Computed values

r2SCAN meta-GGA run on an O dangling bond (backed by one Si) with added H near the interface of SiO2 on 3C-SiC(001), 3.6 Å into the amorphous SiO2 from interface 1 (remark: one site in one model; a lower structure may be missing; the same calculation in HSE06 missed its lab check) finished: binding energy (positive if bound) relative to a free H atom (charge 0 before and after) = 5.54 eV, binding energy (positive if bound) relative to a free H atom (Fermi level at the VBM of 3C-SiC) = 5.54 eV
rev-vdW-DF2 run on the reaction Zr(CH3CH(CH2)CH3)Cl3* → Zr(CH3C(CH2)CH3)Cl3* + H* on Al-terminated D023-ZrAl3(110) (remark: the barrier may be too low, as DFT didn't follow the whole path) finished: C-H distance in the transition state (breaking bond) = 1.50 Å, magnitude of the transition state's imaginary frequency (rigid slab) = 563 cm-1, net Bader charge on the adsorbate in the transition state = -1.27 e, zero-point correction to the forward barrier = -0.13 eV
HSE06 on r2SCAN geometries run on amorphous oxide of In and Ga in the atomic ratio 1:1, Ga atom (neighbours O at 1.82, 1.87, 1.93 and 2.33 Å; H at 1.55 Å; nearest metal Ga at 3.01 Å; 1.55 Å from the defect) at interstitial H (charge -1; as H on metal; nearest metals Ga at 1.5 Å, Ga at 1.7 Å, Ga at 2.9 Å, In at 3.0 Å and In at 3.3 Å) (remark: such values missed their lab check; a learned potential made the glass; usually not the lowest form at this charge; the sign means little, as η is near 1) finished: quadrupole coupling C_Q of ⁷¹Ga = -19.3 MHz, field-gradient asymmetry η = 0.92
DD-PBE0 on HSE06 geometries run on zinc-blende GaP (F-43m), N on P's site next to S on P's site, charge 0, spin 1/2, about Cs symmetry, nucleus: Ga with 3 P at 2.34 to 2.35 Å and 1 S at 2.40 Å, 4.31 Å from the atom with the most spin (remark: this charge is never the stable one; the isotropic part lacks core polarization) finished: isotropic ⁶⁹Ga hyperfine coupling a = 199 MHz, axial ⁶⁹Ga hyperfine coupling b (A∥ = a + 2b) = 7.32 MHz